PBEsol on HSE06 geometries run on hexagonal GaN, F–Mn defect pair (F_N–Mn_Ga), charge +1, spin 5/2, about Cs symmetry, nucleus: Ga with 4 N at 1.91 to 1.97 Å, 3.2 Å from the atom with the most spin, mean of 2 alike finished: ⁶⁹Ga quadrupole coupling constant = 8.35 MHz, Voronoi spin population of the atom = 0.012 electrons
LAK on r2SCAN geometries run on amorphous oxide of In and Zn in the atomic ratio 1:5, O atom (bonded to 1 In and 3 Zn; 3.16 Å from the defect) at an O vacancy (charge +2; the missing O was bonded to 4 Zn; nearest metals Zn at 2.2 Å, Zn at 2.2 Å, Zn at 2.3 Å, Zn at 2.6 Å and In at 2.9 Å) (remark: such values missed their lab check; a learned potential made the glass) finished: ¹⁷O quadrupole coupling constant (C_Q) = 2.55 MHz
r2SCAN + T-matrix and Boltzmann transport run on zinc-blende ZnSe in F-43m, P on Zn's site, charge +1, no free-carrier scattering (remark: this method missed its lab check on dopants that give free carriers; the defect's scattering is probably a little low) finished: 300 K lattice thermal conductivity at a defect density of 1E17 cm-3 = 18.1 W/(m K), κ_lat(300 K) at a defect concentration of 1×10¹⁸ cm⁻³ = 17.4 W/(m K), phonon contribution to the thermal conductivity at 300 K with 1 × 10¹⁹ defects per cm³ = 14.4 W/(m K), lattice heat conductivity for 1 × 10²⁰ defects per cubic centimetre at 300 K = 8.27 W/(m K), κ_L at 300 K with 1 × 10²¹ defects/cm³ = 2.91 W/(m K)
r2SCAN run on an O vacancy with added 2 F near the interface of SiO2 on Si0.75Ge0.25(001) strained to Si, 0.3 Å into the Si0.75Ge0.25 from interface 1 (remark: one site in one model; one charge is only metastable; includes a wider rearrangement of the stack; the same calculation in HSE06 missed its lab check) finished: thermodynamic charge-state transition energy (+2/+1) from the valence band top of Si0.75Ge0.25 = -0.21 eV, thermodynamic charge-state transition energy (+2/0) from the valence band top of Si0.75Ge0.25 = -0.95 eV, thermodynamic charge-state transition energy (+1/0) from the valence band top of Si0.75Ge0.25 = -1.68 eV
HSE06 run on rhombohedral TiBaO3 in R3m, rhombohedral, Zn at an interstitial site (Zn_i) finished: d_NN(Zn–O) at q = +2 = 1.96 Å, d_NN(Zn–O) at q = +1 = 1.95 Å
PBEsol on HSE06 geometries run on HfO2 in Pca21, Si on Hf's site next to Y on Hf's site, charge 0, spin 1/2, about C1 symmetry, nucleus: Y with 8 O at 2.21 to 2.81 Å, part of the defect, 4.44 Å from the atom with the most spin (remark: a lower, rearranged state exists; the electron may be partly the host's own; the isotropic part lacks core polarization) finished: A_iso(⁸⁹Y) = 0.16 MHz, A_dip(⁸⁹Y) (A∥ = A_iso + 2A_dip) = 0.03 MHz
PBEsol run on theta-Al2O3 in C2/m, monoclinic, diffusion of interstitial He, path: the lowest for long-range travel along one line, charge 0 (remark: not checked against measurements) finished: E_m = 0.79 eV, migration volume ΔV_m = ∂E_m/∂P = 2.4 Å³, ∂E_m/∂ε_biax in the (001) plane, tensile strain positive = -61 meV/%, strain derivative of the migration barrier for uniaxial stress along [100] (tensile strain positive) = -18 meV/%
r2SCAN run on amorphous oxide of In and Ga in the atomic ratio 1:5, Ga atom (bonded to 4 O; 3.76 Å from the defect) at interstitial H (charge +1; as a hydroxyl; nearest metals Ga at 2.4 Å, Ga at 2.5 Å, Ga at 2.6 Å, In at 2.8 Å and Ga at 2.8 Å) (remark: not checked against measurements; a learned potential made the glass; without the cell's charged background, about 0.2 eV higher per unit of positive charge; with the core hole its sign may differ) finished: Ga 1s binding energy shift in the initial-state approximation, relative to the Ga mean in the pristine film = 0.25 eV, initial-state Ga 1s core-level shift (CLS) from the same atom's binding energy in the pristine structure = 0.07 eV
optB88-vdW//rev-vdW-DF2 run on dissociation of adsorbed SiI2N(C(CH3)(NCH(CH3)2))(CH(CH3)2) into adsorbed iPr-amd and adsorbed SiI2 on Co/Si-terminated CoSi2(110), iPr-amd: N,N'-diisopropylacetamidinate (remark: the same calculation in rev-vdW-DF2 missed its lab check; further bonds break past the saddle) finished: activation energy from the adsorbed reactant = 0.72 eV
r2SCAN+rVV10 run on an O vacancy with added 2 H near the interface of amorphous Al2O3 on monolayer MoS2, 1.5 Å into the amorphous Al2O3 from interface 1 (remark: one site in one model; the passivant doesn't stay bonded at the defect; includes a wider rearrangement of the stack; an unsure charge correction; the same calculation in HSE06 missed its lab check) finished: trap level E_t(+4/+2) measured from E_V of the MoS2 monolayer = 1.37 eV
r2SCAN ΔSCF on r2SCAN+rVV10 geometries run on hydroxylated α-cristobalite SiO2(101) (single silanols, 4.9 OH/nm²), Ga atom (in C2H6Ga; bonded to H and C, and to 2 O of the surface) of the adsorbed product of the step O-GaEt2* → O-GaHEt* + CH2=CH2 (earlier: GaEt3 binds at O-H and loses Et as C2H6), adsorbate coverage of 0.61 per nm² (remark: not checked against measurements; the product may have lower forms) finished: gallium 2p3/2 core-level binding-energy shift relative to gas-phase TEG Ga bonded to 3 C = 0.47 eV, initial-state part of the Ga 2p3/2 shift (relative to Ga bonded to 3 C in gaseous GaEt3) = 0.74 eV, final-state (screening) part of the Ga 2p3/2 shift (relative to Ga bonded to 3 C in gaseous GaEt3) = -0.27 eV
DD-RSH-CAM run on zinc blende AlSb, Al-site Ca (Ca_Al) (remark: a charge may not be stable; this method missed its lab check on levels) finished: no-phonon line energy for electron trapping by the defect in charge state 0 = 1.56 eV
RPBE ΔSCF on r2SCAN+rVV10 geometries run on Pt(111), with a quarter layer of O in fcc hollows (2×2), C atom (in C8H10O2Ru; bonded to 3 C and Ru; one of 2 alike) of the adsorbed product of the step Ru(dmbd)(CO)3 → Ru(dmbd)(CO)2* + CO* (dmbd = 2,3-dimethylbutadiene), coverage 0.94 per nm² (remark: not checked against measurements; the program warned about the relaxation's electronic state; the product may have lower forms) finished: core-level C 1s binding-energy shift (relative to C bonded to 3 C and Ru in gaseous Ru(dmbd)(CO)3, after adding the adsorbate-free surface's work function) = -0.62 eV
ωB97M-V/SMD//B3LYP-D4 run on nucleophilic cleavage by F⁻ of the Si–N bond in the SiF3-N(SiH3)2 cluster model of Si3N4 in aqueous media, 1 additional explicit water molecule(s), etchant 1 mol/L, associative pathway (remark: this method missed its lab check; with so few waters the separated reactants lie too high, so the etchant seems too reactive) finished: Gibbs energy change ΔG for forming the prereaction complex from the separated reactants at 25 °C = 30.2 kJ/mol, G_rel of the 1st intermediate (adduct, T = 25 °C, referenced to separated reactants) = -78.8 kJ/mol, ΔG of TS2 vs. separated reactants (Si–O formation, 25 °C) = -50.2 kJ/mol, ΔG(separated reactants → adduct Int2) at 25 °C = -51.4 kJ/mol, ΔG‡ for H transfer via TS3 measured from the separated reactants at 25 °C = -5.5 kJ/mol, Int3 adduct free energy vs. free reactants (25 °C) = -69.4 kJ/mol
ωB97X-D3(BJ) run on the gas-phase protolysis MoH2(EtCp)2 + HCOOH → MoH(EtCp)2(HCOO) + H2 finished: new Mo–O bond length in the first product = 2.11 Å, Mayer bond order between the newly bonded Mo and O atoms in the first product = 0.58, Hirshfeld atomic charge of molybdenum in product 1 = 0.48 e, distance between the two newly bonded H atoms in the second product = 0.76 Å, Mayer bond order between the two newly bonded H atoms of the second product = 1.00
r2SCAN run on amorphous phase of In-Ga-Zn-O with 2:3:1 cation stoichiometry, O atom (bonded to 1 In and 2 Ga; 3.67 Å from the defect) at an O vacancy (charge +2; the missing O was bonded to 1 In and 2 Ga; nearest metals Ga at 2.2 Å, In at 2.2 Å, Ga at 2.8 Å, Zn at 3.0 Å and In at 3.1 Å) (remark: not checked against measurements; a learned potential made the glass; without the cell's charged background, about 0.2 eV higher per unit of positive charge; with the core hole its sign may differ) finished: O 1s binding energy shift in the initial-state approximation, relative to the O mean in the pristine film = 0.44 eV, initial-state O 1s core-level shift (CLS) from the same atom's binding energy in the pristine structure = -0.18 eV
r2SCAN run on amorphous phase of In-Ga-Zn-O with 2:1:1 cation stoichiometry, O atom (bonded to 3 In; 3.26 Å from the defect) at interstitial H (charge +1; as a hydroxyl; nearest metals Ga at 2.3 Å, In at 2.6 Å, In at 2.8 Å, Ga at 3.1 Å and In at 3.2 Å) (remark: not checked against measurements; a learned potential made the glass; includes a lasting rearrangement of the glass; without the cell's charged background, about 0.2 eV higher per unit of positive charge; with the core hole its sign may differ) finished: O 1s binding energy shift in the initial-state approximation, relative to the O mean in the pristine film = -0.22 eV, initial-state O 1s core-level shift (CLS) from the same atom's binding energy in the pristine structure = -0.14 eV
HSE06 on r2SCAN geometries run on amorphous phase of In-Ga-Zn-O with 1:4:1 cation stoichiometry, Ga atom (bonded to 4 O; 3.20 Å from the defect) at an O vacancy holding one H (charge +1; as H on metal; the missing O was bonded to 1 In and 2 Ga; nearest metals Ga at 2.1 Å, In at 2.5 Å, Ga at 2.6 Å, Ga at 3.2 Å and Ga at 3.4 Å) (remark: such values missed their lab check; a learned potential made the glass) finished: ⁷¹Ga quadrupolar coupling constant C_Q = -10.9 MHz
rev-vdW-DF2 run on (0001)-oriented SiC (4H polytype) with one OH bonded to each uppermost silicon atom, band of the O-H stretch of hydrogen-bonded OH bonded to Si (the 3rd highest in wavenumber of 3 such; one mode per cell) at the reacting site after the step O-H* + Hf(NMe2)4 → O-Hf(NMe2)3* + HNMe2, A_cell = 1.0 nm² (remark: an idealized termination; the product may have lower forms) finished: ω_harm = 2168 cm^-1
RPBE on r2SCAN geometries run on PtAl2 in Fm-3m, dissolved Ni, rich limits set by the pure elements or spontaneous vacancies, ignoring other compounds (remark: the same calculation in r2SCAN missed its lab check) finished: equilibrium activation energy Q for diffusion via Al vacancies in the Pt-rich limit, measured from its lowest-energy site = 1.57 eV, equilibrium activation energy for diffusion by the Al vacancy mechanism, relative to its most stable site (Al-rich limit) = 5.39 eV
r2SCAN run on W2N in I4_1/amd, tetragonal, unsupported 0.43-nm-thick nanosheet with (100) faces, made, thickness of 2 atomic planes finished: relaxed interlayer distance between layers 1 and 2 from the top = 2.086 Å
r2SCAN+rVV10 run on hydroxylated rutile SnO2(110) (4.7 terminal OH nm⁻², 4.7 bridging OH nm⁻²), reaction OH* + HCOOH → O2CH* + H2O (surface group's replacement), lateral cell area of 1.29 nm² (remark: not checked against measurements; sensitive to the slab's thickness) finished: adsorption energy before reaction (negative if bound) = -0.77 eV, reaction energy from separated reactants to separated products = 0.10 eV, reaction energy at the most stable site found, from separated reactants to separated products = -0.19 eV, product-complex energy relative to the separated reactants (products adsorbed, not yet desorbed) = -0.75 eV, product desorption energy = 0.85 eV
RPBE//rev-vdW-DF2 run on MoH2(ads) → MoH(ads) + H(ads) on tetragonal MoSi2(110) (Mo/Si termination) (remark: this method puts whole depositions too far uphill) finished: reaction energy E_rxn, non-interacting separate adsorbates = 0.80 eV
PBE0-D3(BJ)//ωB97X-D3(BJ) run on gas-phase dissociative electron attachment e⁻ + LaCl2(NHtBu) → LaCl2⁻ + NHtBu (remark: not checked against measurements) finished: thermochemical threshold at 0 K = 2.76 eV
HISS run on interstitial H atom close to the interface of amorphous HfO2 with single-layer WS2, within amorphous HfO2, 5.6 Å off interface 2, attached to 1 O in charge state q = +1, to 3 Hf in charge state q = -1 (remark: one site in one model; shallow levels aren't counted; its depth differs with its charge) finished: stable charge state q for all Fermi levels in the gap of the WS2 monolayer = 1 e
ωB97M-V/SMD//B3LYP-D4 run on the aqueous cleavage of the Y-O bond of YF2(H2O)-OY(OH)2(H2O) (a cluster model of Y2O3) by HF, 3 further explicit waters, etchant at 1 mol/L, a path on which the metal first binds the new group (remark: this method missed its lab check; includes the metal's uptake of water; the metal may hold too few waters; forms with a further bridge, which can be much lower, were left out) finished: relative Gibbs energy ΔG of the intermediate (bond uncleaved, incoming non-water group bound to the metal, 25 °C, separated reactants as zero) = -133.2 kJ/mol, relative free energy of TS2 at 25 °C (Y-O cleavage, separated reactants taken as zero) = -97.1 kJ/mol, Gibbs free energy of the product complex relative to the separated reactants at 25 °C = -101.2 kJ/mol
r2SCAN with semicore states run on amorphous phase of In-Ga-Zn-O with 1:1:4 cation stoichiometry, O atom (bonded to 2 In and 2 Zn at 2.00 to 2.37 Å), quenched, defect-free, sample ID 6 (remark: such values missed their lab check; a learned potential made the glass) finished: ¹⁷O quadrupole coupling constant (C_Q) = 2.77 MHz
r2SCAN run on C segregated to the coincidence interface between Cu(111) and Mo(110), interfacial solute density of one atom per 1.11 nm², 10:8 surface cells in coincidence at 5.3°, molybdenum layer strained by 0.3% and -1.7% (remark: this method missed its lab check; an idealized interface, with no sites tried inside the Mo; the conductor would break within itself first) finished: Rice-Wang embrittlement energy per solute atom, signed negative for embrittlers and positive for cohesion enhancers, solute ending up on the Cu fracture surface = 1.67 eV, ΔW_sep (solute on the Cu fracture surface) = 0.24 J/m2
DD-RSH-CAM run on baddeleyite (ZrO2), Zr-site Mo (Mo_Zr) finished: photoluminescence linewidth at 300 K for recombination of a conduction-band electron with the defect in charge state +1 = 0.76 eV
ωB97M-V//ωB97X-D3(BJ) run on the gas-phase ion-pair formation e⁻ + Ti(NMe2)2(OH) → Ti(NMe2)(OH)⁻ + NMe2⁺ (rearranged) + e⁻ (remark: not checked against measurements) finished: thermochemical threshold at 0 K = 8.84 eV
RPBE on r2SCAN+rVV10 geometries run on polar Pca2_1 Hf0.5Zr0.5O2(001) slab between two RuAl(110) electrodes held at the same potential, monodomain ordered-alloy ferroelectric 8 cation layers thick, CsCl-type RuAl constrained to its in-plane lattice, abrupt interfaces, polarization with respect to Fm-3m fluorite (remark: not checked against measurements) finished: out-of-plane electric field E_z inside the film (negative if antiparallel to P) = 0.4 MV/cm
HSE06 on r2SCAN geometries run on amorphous oxide of In and Ga in the atomic ratio 2:1, O atom (bonded to 2 In and 1 Ga; 2.60 Å from the defect) at interstitial H (charge -1; as H on metal; nearest metals In at 1.9 Å, In at 2.3 Å, Ga at 3.0 Å, Ga at 3.1 Å and In at 3.2 Å) (remark: such values missed their lab check; a learned potential made the glass; usually not the lowest form at this charge) finished: ¹⁷O quadrupole coupling constant (C_Q) = 4.33 MHz